First-principles data

crystal	space group	functional	remark	result
ordered Cs0.5Rb0.5LiTe	P4mm, No. 99	LDA	-	stiffness matrix element C33 31.94 GPa; stiffness matrix element C44 6.52 GPa; isotropic Poisson ratio (VRH) 0.289; longitudinal wave speed cL in a polycrystal 2.847 km/s; polycrystalline transverse sound velocity 1.552 km/s; θD from the mean sound velocity 163.8 K
Pu2Pt2Ga	P4/mbm, No. 127	LDA	not the ground state	mean density of states in a window of roughly ±0.2 eV centred on EF 3.004 states/eV per atom; spin polarisation near the Fermi level 80.12 %; maximum local spin moment 4.536 μB
Y5NiS4	I4/m, No. 87	r2SCAN	without LO-TO splitting	top zone-centre optical mode 280 cm-1
Ba5As2OTe	P4/mmm, No. 123	HSE06	-	stiffness matrix element C33 62.27 GPa; stiffness matrix element C44 16.74 GPa; isotropic Poisson ratio (VRH) 0.255; longitudinal wave speed cL in a polycrystal 3.589 km/s; polycrystalline transverse sound velocity 2.060 km/s; θD from the mean sound velocity 206.2 K